Ba2VO4 in I4/mmm, no. 139 was studied in DFT (r2SCAN), where its magnetic moment equals 0.00 μB/atom.
ordered HgSe0.25S0.75 in Pmn21, no. 31 was studied in HSEsol, where its magnetic moment equals 0.00 μB/atom.
Within r²SCAN+rVV10, ZnIn2SnP4 in I-42m is found to have a magnetic moment of 0.00 μB/atom.
MoF6 in Pnma was studied in r²SCAN+rVV10, where its magnetic moment equals 0.00 μB/atom.